First-principles data

According to r2SCAN meta-GGA, cubic PbPdHf (F-43m) has a min. optical phonon freq. at Γ (imag. as negative) of 125.9 cm-1, an orientation-averaged phonon thermal conductivity at room temperature of 9.675 W m-1 K-1 and a directionally averaged lattice thermal conductivity at room temperature without isotope scattering of 9.741 W m-1 K-1.

According to DFT (PBEsol), orthorhombic Al2AgCuCo4 (Cmmm) has a min. optical phonon freq. at Γ (imag. as negative) of -40.08 cm-1.

According to Stillinger-Weber (force field), orthorhombic ordered Hg0.75Zn0.25Se0.5Te0.5 (Pmm2) has a min. optical phonon freq. at Γ (imag. as negative) of 43.01 cm-1.

At the PET-OMat-S (machine-learned potential) level, YZr3 (P-6m2) shows a min. optical phonon freq. at Γ (imag. as negative) of 66.20 cm-1.

According to DFT (PBEsol), MgIn2Se4 (Fd-3m) has a min. optical phonon freq. at Γ (imag. as negative) of 36.62 cm-1.

At the r2SCAN meta-GGA level, rhombohedral SnPb3MgSe5 (R3m) shows a min. optical phonon freq. at Γ (imag. as negative) of 31.30 cm-1.

At the r2SCAN meta-GGA level, Sr2Bi2O7 (Imma) (-0.5% biaxial strain in the (010) plane) shows a min. optical phonon freq. at Γ (imag. as negative) of 55.32 cm-1.

According to SevenNet-0 (machine-learned potential), TiMo2 (Cmcm) has a min. optical phonon freq. at Γ (imag. as negative) of 93.47 cm-1.

According to SevenNet-l3i5 (machine-learned potential), monoclinic ordered Cs1.5Rb0.5AgP (Pm) has a min. optical phonon freq. at Γ (imag. as negative) of 29.89 cm-1.

According to SevenNet-0 (machine-learned potential), rhombohedral VB2 (R-3m) (+1.6% uniaxial strain along [0001], other dimensions held) has a min. optical phonon freq. at Γ (imag. as negative) of 167.1 cm-1.

According to DFT (PBEsol), triclinic SnAgF6 (P-1) has a min. optical phonon freq. at Γ (imag. as negative) of 67.47 cm-1.

At the rVV10 level, monoclinic PdSiS3 (C2/m) shows a min. optical phonon freq. at Γ (imag. as negative) of 52.41 cm-1.